First-principles data

crystal  symmetry  theory  surface energy γ [J/m²]
orthorhombic Sc2Hf4SnSb(0 0 1) surface  Amm2  r2SCAN  0.86